DFT results

r2SCAN+SOC run on GaPtYSr in Amm2 finished: atomic volume = 26.1 A^3/atom